{"compound": "MoZrN2", "space_group": "P-6m2, No. 187", "system": "(11-20) facet, film 7.5 angstroms in thickness", "method": "PBE", "surface energy σ [J/m²]": 1.50}